Computed values

| formula | space group | case | method | remark | result |
|---|---|---|---|---|---|
| K3Cu2F7 | I4/mmm | (101) surface, ending in half a plane of K over F, K and F | r2SCAN | - | isotropic part of the surface stress tensor (positive for tension) 0.5 N/m |
| orthorhombic bismuth orthovanadate | - | bismuth vacancy, defect formation energy minimized over growth conditions | r2SCAN with HSE06 band edges | further charges may be stable | formation energy E_f of the defect with charge +3 for a Fermi level at the top of the valence band 2.32 eV; formation energy E_f of the defect with charge +2 for a Fermi level at the top of the valence band 2.83 eV; formation energy E_f of the defect with charge +1 for a Fermi level at the top of the valence band 3.67 eV; formation energy E_f of the defect with charge 0 for a Fermi level at the top of the valence band 4.93 eV; formation energy E_f of the defect with charge -1 for a Fermi level at the top of the valence band 6.14 eV; formation energy E_f of the defect with charge -3 for a Fermi level at the top of the valence band 7.65 eV |
| (001) Br6Rb2W surface | C2/m | outermost layer RbBr3, subsurface W, from the bulk band edges | r2SCAN+U+rVV10 | - | valence band maximum below the vacuum level 6.0 eV |
| Cd2MgSe4Zn | I-4 | - | r2SCAN+rVV10 with HSE06 band edges | - | p-type doping limit above the VBM 0.01 eV; n-type doping limit below the CBM -0.45 eV |
| Br3Cu3P4S3 | Pnma | phosphorus vacancy, 4c (0.35, 0.25, 0.56) | HSE06 | further charges may be stable | trap level Et − Ev (0/1-) 0.72 eV; trap depth Ec − Et (0/1-) 1.98 eV |
| Co2Mn0.25Ta0.75Al | Fm-3m | random alloy | r2SCAN | - | formation energy per atom -0.5 eV per atom |
| pentaniobium trisilicide | P63/mcm | P at infinite dilution | r2SCAN | it replaces Si | dissolution energy at saturation 0.25 eV; solute relaxation volume -2.0 Å³ per solute atom |
| CrPt2S6 | C2/m | - | r2SCAN+rVV10 | - | Cr local moment 2.60 μ_B |
| B1 scandium mononitride | - | lithium at an interstitial site, defect formation energy minimized over growth conditions | r2SCAN with HSE06 band edges | - | midgap formation energy 2.02 eV |
| (100) OS2Sm2 surface | P21/c | outermost layer S, subsurface Sm, from the bulk band edges | HSE06 | 4f levels left out | EA 2.1 eV |
| zincblende Si0.5Ge0.5 | - | gallium at the silicon position neighboring arsenic at the silicon position, modeled as an ordered alloy | r2SCAN | As_Si–Ga_Si(0) can rearrange into a lower defect | binding energy for As_{Si}• + Ga_{Si}′ ⇌ (As_{Si}–Ga_{Si})× (energy cost of separating the pair) 0.29 eV |
| (11-20) InPdY surface | P-62m | outermost layer In, subsurface 2 Y | r2SCAN | - | workfunction 3.4 eV |
| CuInTe2 | I-42d | (110) surface, ending in Te over CuIn, from the bulk band edges | HSE06 | - | valence band maximum below the vacuum level 5.1 eV |
| (010) magnesium orthovanadate surface | Cmce | outermost layer a half-occupied layer of MgO2, subsurface VO2 | r2SCAN | - | E_surf 1.2 J/m² |
| (100) Al6CaNi surface | P4/mmm | outermost layer CaNiAl2, subsurface 4 Al | r2SCAN | - | workfunction 3.6 eV |
| SrZnPF | P4/nmm | interstitial H | HSE06 | - | trap level Et − Ev (1+/1-) 1.44 eV; trap depth Ec − Et (1+/1-) 0.27 eV |